| Crystal | Space group | Case | lab value | Theory | Remark | Result |
|---|---|---|---|---|---|---|
| Mo3ReS8 | #25 | selenium substitutional on sulfur (site 1 of 4), 1 in 16 | - | GFN1-xTB (tight binding) | doubtful: it relaxed to a cell whose proportions differ from the given one's by over 8% | DOS within ~0.4 eV of EF 0.240 states/eV per atom |
| face-centered cubic Ru | - | - | Ru (P63/mmc): shear modulus 176 GPa, Young's modulus 414 GPa (static) | GGA-PBEsol | - | DOS within ~0.4 eV of EF 1.061 states/eV per atom; Hill shear modulus 205.2 GPa; E_VRH 513.4 GPa; C11 521.0 GPa; C12 255.3 GPa; C44 274.5 GPa |
| Si4CGe3 | #160 | - | - | GGA-PBEsol | - | DOS within ~0.4 eV of EF 0.114 states/eV per atom |
| HfVSi | #129 | - | - | AM05 | - | DOS within ~0.4 eV of EF 0.476 states/eV per atom |
| Ru4IrCu3Al6 | Amm2 | Ga substituting for Al (site 3 of 6), 16.7% Ga | - | LDA (VWN) | - | DOS within ~0.4 eV of EF 0.500 states/eV per atom |
| K2Mg5Sn3 | #139 | - | - | GGA-PBEsol | - | DOS within ~0.4 eV of EF 0.257 states/eV per atom |
| Ti2AlN MAX phase | - | - | - | LDA | - | DOS within ~0.4 eV of EF 0.442 states/eV per atom |
| IrPtCo2Ni4Si8 | #8 | - | - | GGA-PBE | - | DOS within ~0.4 eV of EF 0.305 states/eV per atom |